First-principles data

Hg2Zn4SSe5 (#8)
functional: HSE06
mean distance from Zn to its 4 nearest neighbours: 2.469 Å

WPd12 (#204), C_i^0 defect, 26-atom cell, W-rich
functional: MACE-MPA-0 (machine-learned potential)
formation energy: 1.0 eV

GeGaF5 (C2/c)
functional: r²SCAN
volume: 13 Å³/atom

W2Mo4RuIr (#47)
functional: TPSS
remark: doubtful: it includes the strain energy of another functional's geometry
formation energy: 0.0 eV/atom

Nb5Te4 (#87), Ir_Nb defect (7-fold site), 1 in 15
functional: r²SCAN
lattice constant a: 10.38 Å
lattice constant c: 3.741 Å
mean distance from the doped site to its 7 nearest neighbours: 2.760 Å
change in volume per atom: 0.808 %

In3Ga2P2As3 (#8)
functional: r²SCAN
hole mass (harmonic mean over directions): 0.114 m_e

(110) NaAgC2 surface (#123), 7.9 Å film
functional: PBEsol+D3(BJ)
ionization potential: 5.6 eV

SrPd2P4 (I4/mmm)
functional: GGA-PBEsol
remark: without LO-TO splitting
highest zone-center phonon: 521 cm-1